First-principles data

## kagome Sn$_6$V$_6$Lu
PBEsol with spin–orbit coupling results
plasma frequency ω$_p$: 1.8 eV
root-mean-square Fermi velocity: 0.29 ×10⁶ m/s
logarithmic average phonon frequency ω$_{log}$: 10 meV
ħω̄_2: 18 meV
EPC constant λ × second moment of the phonon energy ⟨ω²⟩: 76 meV²
energy below which phonons contribute 50% of the EPC constant λ: 11 meV

## Ag$_5$Ba [#191]
r2SCAN results
a-axis plasma energy: 3.9 eV
c-axis plasma frequency: 7.0 eV